{"formula": "La4AsO2", "sg": "P3", "xc": "r²SCAN+rVV10", "maximum on-site magnetic moment [μ_B]": 0.13, "saturation magnetisation μ_0M_s [T]": 0.01, "absolute DOS spin polarization at EF [%]": 9, "FM stabilisation energy against the most favourable competing order [meV per magnetic atom]": 20}
{"formula": "Mn2GeC", "sg": "P63/mmc", "case": "(10-12)-oriented surface", "xc": "GGA-PBEsol", "workfunction [eV]": 4.34}
{"formula": "SmPtGeBr7", "sg": "C2/m", "xc": "r²SCAN+rVV10", "formation enthalpy [eV/atom]": -1.16}
{"formula": "MgGeO3 perovskite", "xc": "r²SCAN", "formation enthalpy [eV/atom]": -2.17, "experiment": "MgGeO3 (phase not stated): formation enthalpy -1208.3 kJ/mol (298 K)"}
{"formula": "AgSbS2", "sg": "C2/c", "xc": "r²SCAN", "formation enthalpy [eV/atom]": -0.23, "experiment": "AgSbS2 (phase not stated): formation enthalpy -103 kJ/mol (298 K, EMF)"}
{"formula": "Cs4Pt(N3)2", "sg": "I-42d", "xc": "r²SCAN+rVV10", "volumetric mass density [g/cm³]": 4.63, "ΔE vs. competing phases [meV atom⁻¹]": 100, "cohesive energy (E_coh) [eV/atom]": 3.65}
{"formula": "CoNiB", "sg": "P4/mbm", "xc": "r²SCAN", "shear modulus G [GPa]": 123.9, "Young's modulus [GPa]": 323}
{"formula": "Fe3Ni", "sg": "P63/mmc", "xc": "r²SCAN", "maximum on-site magnetic moment [μ_B]": 2.97, "saturation magnetisation μ_0M_s [T]": 2.32, "absolute DOS spin polarization at EF [%]": 66, "FM stabilisation energy against the most favourable competing order [meV per magnetic atom]": 102}
{"formula": "MgSnSe", "sg": "P3m1", "xc": "r²SCAN+rVV10", "volumetric mass density [g/cm³]": 4.23, "ΔE vs. competing phases [meV atom⁻¹]": 65, "cohesive energy (E_coh) [eV/atom]": 3.58, "DOS at the Fermi level [per eV per atom]": 0.06}
{"formula": "Sc2Re", "sg": "Cmcm", "xc": "r²SCAN", "average volume per atom [Å³/atom]": 19.8}
{"formula": "Ca5Fe6O14", "sg": "Cmc21", "case": "(111) surface", "xc": "r²SCAN", "remark": "perhaps lowered by a distortion", "surface energy [J m⁻²]": 1.12}
{"formula": "Sr3RuSb3", "sg": "Cmce", "xc": "r²SCAN", "maximum on-site magnetic moment [μ_B]": 0.78, "saturation magnetisation μ_0M_s [T]": 0.00, "FM stabilisation energy against the most favourable competing order [meV per magnetic atom]": -27}
{"formula": "AgCu2AsO4", "sg": "P-421c", "xc": "r²SCAN+rVV10", "average volume per atom [Å³/atom]": 12.8}
{"formula": "Co2CuAl3", "sg": "P4/mmm", "case": "(103)-oriented surface", "xc": "r²SCAN", "workfunction [eV]": 4.75}
{"formula": "ZnFeInO4", "sg": "P2/m", "xc": "r²SCAN+U", "volumetric mass density [g/cm³]": 6.00}
{"formula": "Cu2PF", "sg": "P-1", "xc": "r²SCAN+rVV10", "average volume per atom [Å³/atom]": 13.1}
{"formula": "AgCu2AsS4", "sg": "I-42m", "xc": "HSE", "calculated electronic band gap [eV]": 1.20}
{"formula": "Ta3W", "sg": "Pm-3n", "xc": "r²SCAN", "compression modulus [GPa]": 228}
{"formula": "Ba2CuTe3", "sg": "C2/m", "xc": "r²SCAN", "volumetric mass density [g/cm³]": 5.07, "ΔE vs. competing phases [meV atom⁻¹]": 106, "cohesive energy (E_coh) [eV/atom]": 3.80}
{"formula": "BaIn2RuO6", "sg": "R3", "xc": "r²SCAN", "volumetric mass density [g/cm³]": 7.05, "ΔE vs. competing phases [meV atom⁻¹]": 57, "cohesive energy (E_coh) [eV/atom]": 4.91, "DOS at the Fermi level [per eV per atom]": 0.10}
{"formula": "ZnSiO3", "sg": "Fmmm", "xc": "HSE", "calculated Eg (direct) [eV]": 5.49}
{"formula": "LiHgPb2", "sg": "P-3m1", "xc": "r²SCAN", "formation enthalpy [eV/atom]": -0.07}
{"formula": "FeCoAl4", "sg": "I41/amd", "xc": "r²SCAN", "remark": "the magnetic order is undecided", "maximum on-site magnetic moment [μ_B]": 0.97, "saturation magnetisation μ_0M_s [T]": 0.15, "absolute DOS spin polarization at EF [%]": 88, "FM stabilisation energy against the most favourable competing order [meV per magnetic atom]": 0.0}
{"formula": "LaPd5", "sg": "P6/mmm", "xc": "r²SCAN", "magnetization M [Bohr magnetons per atom]": 0.00}